With r2SCAN, we obtain for LaAgHg (P-6m2) an electrons per atom (filled shells, Hg 5d) of 9.9 and a band centre from the Fermi level (filled shells, Hg 5d) of -7.71 eV. Calculations on LaGdCu2O2Se2 (P4mm) with r2SCAN yield an electrons per atom (filled shells, La 5d) of 1.3, a band centre from the valence band top (filled shells, La 5d) of -4.20 eV, an electrons per atom (filled shells, La 4f) of 0.2, a band centre from the valence band top (filled shells, La 4f) of -3.15 eV, an electrons per atom (filled shells, Gd 5d) of 1.3 and a band centre from the valence band top (filled shells, Gd 5d) of -4.20 eV. With r2SCAN, we obtain for InAgPtZr (F4̄3m, no. 216) an electrons per atom (filled shells, In 5s) of 1.2, a band centre from the Fermi level (filled shells, In 5s) of -6.58 eV, an electrons per atom (filled shells, In 5p) of 2.6 and a band centre from the Fermi level (filled shells, In 5p) of -3.25 eV. Calculations on CuInZrSe3 (P21/m) with r2SCAN yield an electrons per atom (filled shells, Cu 3d) of 9.7, a band centre from the valence band top (filled shells, Cu 3d) of -2.63 eV, an electrons per atom (filled shells, In 5s) of 1.8, a band centre from the valence band top (filled shells, In 5s) of -3.59 eV, an electrons per atom (filled shells, In 5p) of 1.0 and an electrons per atom (filled shells, Zr 4d) of 2.7. With r2SCAN, we obtain for LaMnPdSi2 (I-4m2) an electrons per atom (filled shells, Pd 4d) of 9.2, a band centre from the Fermi level (filled shells, Pd 4d) of -3.74 eV, an electrons per atom (filled shells, Si 3p) of 3.1 and a band centre from the Fermi level (filled shells, Si 3p) of -3.12 eV. Calculations on Ba₃OSe₂ (C2/c, no. 15) with r2SCAN+rVV10 yield an electrons per atom (filled shells, Ba 5p) of 5.9, a band centre from the valence band top (filled shells, Ba 5p) of -11.60 eV, an electrons per atom (filled shells, O 2p) of 5.4, a band centre from the valence band top (filled shells, O 2p) of -1.21 eV, an electrons per atom (filled shells, Se 4p) of 5.4 and a band centre from the valence band top (filled shells, Se 4p) of -0.72 eV. Calculations on SrNpIrO6 (P-31c) with r2SCAN+U yield an electrons per atom (filled shells, O 2p) of 4.7 and a band centre from the valence band top (filled shells, O 2p) of -3.70 eV. Calculations on barium fluorapatite (Ba₅P₃O₁₂F) with r2SCAN yield an electrons per atom (filled shells, Ba 5p) of 5.9, a band centre from the valence band top (filled shells, Ba 5p) of -10.06 eV, an electrons per atom (filled shells, P 3p) of 1.1, a band centre from the valence band top (filled shells, P 3p) of -4.33 eV, an electrons per atom (filled shells, O 2p) of 5.2 and a band centre from the valence band top (filled shells, O 2p) of -2.08 eV. With r2SCAN, we obtain for Mn2IrSi (I-4m2) an electrons per atom (filled shells, Mn 3d) of 5.7, a band centre from the Fermi level (filled shells, Mn 3d) of -3.23 eV, an electrons per atom (filled shells, Ir 5d) of 8.2, a band centre from the Fermi level (filled shells, Ir 5d) of -3.81 eV, an electrons per atom (filled shells, Si 3p) of 3.2 and a band centre from the Fermi level (filled shells, Si 3p) of -4.95 eV. Calculations on Au₃Ag₂Ba₂ (Cmcm, no. 63) with r2SCAN yield an electrons per atom (filled shells, Ba 5p) of 6.0, a band centre from the Fermi level (filled shells, Ba 5p) of -14.00 eV, an electrons per atom (filled shells, Ag 4d) of 9.9, a band centre from the Fermi level (filled shells, Ag 4d) of -4.64 eV, an electrons per atom (filled shells, Au 5d) of 9.8 and a band centre from the Fermi level (filled shells, Au 5d) of -4.46 eV. Calculations on YbTlFr₂F₆ (Fm3̄m, no. 225) with r2SCAN yield an electrons per atom (filled shells, Yb 4f) of 13, a band centre from the valence band top (filled shells, Yb 4f) of -1.25 eV, an electrons per atom (filled shells, F 2p) of 5.7 and a band centre from the valence band top (filled shells, F 2p) of -3.14 eV. Calculations on Cr₄GeAsN₂ (P6̄m2, no. 187) with r2SCAN yield an electrons per atom (filled shells, Cr 3d) of 4.8, a band centre from the Fermi level (filled shells, Cr 3d) of -2.80 eV, an electrons per atom (filled shells, Ge 4s) of 1.5, a band centre from the Fermi level (filled shells, Ge 4s) of -9.03 eV, an electrons per atom (filled shells, Ge 4p) of 2.9 and a band centre from the Fermi level (filled shells, Ge 4p) of -3.54 eV. Calculations on Co₂CaSiC (Cmcm, no. 63) with r2SCAN yield an electrons per atom (filled shells, Co 3d) of 7.9, a band centre from the Fermi level (filled shells, Co 3d) of -2.16 eV, an electrons per atom (filled shells, Si 3p) of 3.2, a band centre from the Fermi level (filled shells, Si 3p) of -3.37 eV, an electrons per atom (filled shells, C 2p) of 3.3 and a band centre from the Fermi level (filled shells, C 2p) of -3.84 eV. With r2SCAN+rVV10, we obtain for MgO₆H₁₂I₈ (P1̄, no. 2) an electrons per atom (filled shells, O 2p) of 5.1, a band centre from the valence band top (filled shells, O 2p) of -5.50 eV, an electrons per atom (filled shells, H 1s) of 0.4, a band centre from the valence band top (filled shells, H 1s) of -8.30 eV, an electrons per atom (filled shells, I 5p) of 5.1 and a band centre from the valence band top (filled shells, I 5p) of -1.61 eV. Calculations on La₂CN₃Cl (Cmmm, no. 65) with r2SCAN yield an electrons per atom (filled shells, La 5d) of 1.5, a band centre from the valence band top (filled shells, La 5d) of -3.00 eV, an electrons per atom (filled shells, La 4f) of 0.2, a band centre from the valence band top (filled shells, La 4f) of -1.75 eV, an electrons per atom (filled shells, C 2p) of 1.9 and a band centre from the valence band top (filled shells, C 2p) of -5.82 eV. With r2SCAN+rVV10, we obtain for C₁₈H₂₀N₄ (P1̄, no. 2) an electrons per atom (filled shells, C 2p) of 2.9, a band centre from the valence band top (filled shells, C 2p) of -4.72 eV, an electrons per atom (filled shells, H 1s) of 0.7, a band centre from the valence band top (filled shells, H 1s) of -5.18 eV, an electrons per atom (filled shells, N 2p) of 3.6 and a band centre from the valence band top (filled shells, N 2p) of -3.00 eV. With r2SCAN, we obtain for Heusler SnMnNi₂ an electrons per atom (filled shells, Ni 3d) of 9.0, a band centre from the Fermi level (filled shells, Ni 3d) of -2.08 eV, an electrons per atom (filled shells, Mn 3d) of 5.6, a band centre from the Fermi level (filled shells, Mn 3d) of -3.14 eV, an electrons per atom (filled shells, Sn 5s) of 1.4 and a band centre from the Fermi level (filled shells, Sn 5s) of -8.88 eV. With r2SCAN, we obtain for zircon-type DyAsO₄ an electrons per atom (filled shells, Dy 5d) of 1.1, a band centre from the valence band top (filled shells, Dy 5d) of -2.73 eV, an electrons per atom (filled shells, As 4s) of 0.5, a band centre from the valence band top (filled shells, As 4s) of -7.86 eV, an electrons per atom (filled shells, As 4p) of 1.2 and a band centre from the valence band top (filled shells, As 4p) of -4.37 eV. Calculations on Mg2Am3Sb3O14 (R-3m) with r2SCAN yield an electrons per atom (filled shells, Sb 5p) of 1.1, a band centre from the valence band top (filled shells, Sb 5p) of -7.05 eV, an electrons per atom (filled shells, O 2p) of 5.0 and a band centre from the valence band top (filled shells, O 2p) of -4.62 eV. With r2SCAN, we obtain for Pt₉Zr₂Sb (P4/mmm, no. 123) an electrons per atom (filled shells, Zr 4d) of 2.9, a band centre from the Fermi level (filled shells, Zr 4d) of -4.26 eV, an electrons per atom (filled shells, Pt 5d) of 9.0, a band centre from the Fermi level (filled shells, Pt 5d) of -3.92 eV, an electrons per atom (filled shells, Sb 5s) of 1.7 and a band centre from the Fermi level (filled shells, Sb 5s) of -10.64 eV. With r2SCAN, we obtain for Ga₂HfSc (P4/mmm, no. 123) an electrons per atom (filled shells, Ga 4p) of 2.3 and a band centre from the Fermi level (filled shells, Ga 4p) of -2.91 eV. With r2SCAN, we obtain for Cr₄Hf₂Ge₃C₃ (C2/c, no. 15) an electrons per atom (filled shells, Hf 5d) of 3.0, an electrons per atom (filled shells, Cr 3d) of 5.0, a band centre from the Fermi level (filled shells, Cr 3d) of -2.79 eV, an electrons per atom (filled shells, Ge 4s) of 1.4, a band centre from the Fermi level (filled shells, Ge 4s) of -9.29 eV and an electrons per atom (filled shells, Ge 4p) of 2.9. Calculations on PdAu2Sn2Sb2 (C2/m) with r2SCAN yield an electrons per atom (filled shells, Pd 4d) of 9.3, a band centre from the Fermi level (filled shells, Pd 4d) of -3.71 eV, an electrons per atom (filled shells, Au 5d) of 9.6, a band centre from the Fermi level (filled shells, Au 5d) of -5.25 eV, an electrons per atom (filled shells, Sn 5s) of 1.7 and a band centre from the Fermi level (filled shells, Sn 5s) of -7.14 eV. With r2SCAN, we obtain for PaLi₃O₄ (I4/mmm, no. 139) an electrons per atom (filled shells, Pa 6d) of 1.7, a band centre from the valence band top (filled shells, Pa 6d) of -3.55 eV, an electrons per atom (filled shells, Pa 5f) of 1.6, a band centre from the valence band top (filled shells, Pa 5f) of -1.96 eV, an electrons per atom (filled shells, O 2p) of 4.8 and a band centre from the valence band top (filled shells, O 2p) of -2.38 eV. With r2SCAN, we obtain for AuInS2 (R-3m) an electrons per atom (filled shells, Au 5d) of 9.6, a band centre from the valence band top (filled shells, Au 5d) of -2.62 eV, an electrons per atom (filled shells, In 5s) of 0.9, a band centre from the valence band top (filled shells, In 5s) of -6.11 eV, an electrons per atom (filled shells, In 5p) of 1.6 and an electrons per atom (filled shells, S 3p) of 4.7. With r2SCAN, we obtain for Y3Mg3CuAg2 (P-62m) an electrons per atom (filled shells, Y 4d) of 2.3, a band centre from the Fermi level (filled shells, Y 4d) of -1.56 eV, an electrons per atom (filled shells, Cu 3d) of 9.8, a band centre from the Fermi level (filled shells, Cu 3d) of -3.11 eV, an electrons per atom (filled shells, Ag 4d) of 9.7 and a band centre from the Fermi level (filled shells, Ag 4d) of -5.38 eV. With r2SCAN, we obtain for Ga₇InAs₈ (F4̄3m, no. 216) an electrons per atom (filled shells, In 5s) of 1.0, a band centre from the valence band top (filled shells, In 5s) of -6.00 eV, an electrons per atom (filled shells, In 5p) of 1.7, an electrons per atom (filled shells, Ga 4s) of 1.1, a band centre from the valence band top (filled shells, Ga 4s) of -6.96 eV and an electrons per atom (filled shells, Ga 4p) of 1.8. Calculations on Cs3PbCd2Cl9 (P-3m1) with r2SCAN+rVV10 yield an electrons per atom (filled shells, Cs 5p) of 6.0, a band centre from the valence band top (filled shells, Cs 5p) of -6.92 eV, an electrons per atom (filled shells, Pb 6s) of 1.9, a band centre from the valence band top (filled shells, Pb 6s) of -6.00 eV, an electrons per atom (filled shells, Pb 6p) of 1.3 and an electrons per atom (filled shells, Cd 4d) of 10. With r2SCAN+rVV10, we obtain for Ba₃TeO₄Br₂ (Amm2, no. 38) an electrons per atom (filled shells, Ba 5p) of 5.9, a band centre from the valence band top (filled shells, Ba 5p) of -10.96 eV, an electrons per atom (filled shells, Te 5s) of 1.3, a band centre from the valence band top (filled shells, Te 5s) of -8.08 eV, an electrons per atom (filled shells, Te 5p) of 2.0 and a band centre from the valence band top (filled shells, Te 5p) of -3.77 eV. Calculations on CuPt₂W (P4/mmm, no. 123) with r2SCAN yield an electrons per atom (filled shells, W 5d) of 4.9, a band centre from the Fermi level (filled shells, W 5d) of -3.42 eV, an electrons per atom (filled shells, Pt 5d) of 8.9, a band centre from the Fermi level (filled shells, Pt 5d) of -4.10 eV, an electrons per atom (filled shells, Cu 3d) of 9.7 and a band centre from the Fermi level (filled shells, Cu 3d) of -2.42 eV. With r2SCAN, we obtain for IrGaAl4 (I41/amd) an electrons per atom (filled shells, Ir 5d) of 8.3, a band centre from the Fermi level (filled shells, Ir 5d) of -3.30 eV, an electrons per atom (filled shells, Ga 4s) of 1.0, a band centre from the Fermi level (filled shells, Ga 4s) of -6.89 eV, an electrons per atom (filled shells, Ga 4p) of 2.6 and a band centre from the Fermi level (filled shells, Ga 4p) of -3.38 eV. With r2SCAN, we obtain for ZnIr₃Ca₃ (Cmcm, no. 63) an electrons per atom (filled shells, Ir 5d) of 8.4, a band centre from the Fermi level (filled shells, Ir 5d) of -2.63 eV, an electrons per atom (filled shells, Zn 3d) of 10 and a band centre from the Fermi level (filled shells, Zn 3d) of -7.29 eV.